Zr (P63/mmc, No. 194), Mg substituting for Zr at the I2 intrinsic stacking fault on (0001); DFT (r2SCAN) (remark: this method missed its lab check); Δγ per 1% of sites (dilute random solution estimate) -6.6 mJ/m²
a shorted capacitor of polar (Pca21) Hf0.5Zr0.5O2 (001) between Ti-ended TiN(111) electrodes, 8 cation planes thick, ordered alloy, rock-salt TiN strained to fit the film, abrupt single-domain model, polarization counted from cubic fluorite, with 1 O removed for each outermost cation at its top interface, polarized away from the top interface; PBEsol with a finer k-mesh on r2SCAN+rVV10 geometries (remark: the same calculation in HSE06 missed its lab check; the film became distorted at an interface); Schottky barrier for electrons Φ_Bn (P away from the contact) 0.90 eV; electron Schottky barrier height with polarization pointing toward the interface 0.44 eV; hole barrier height for polarization directed away from the interface 3.11 eV; p-type SBH (polarization into the interface) 3.57 eV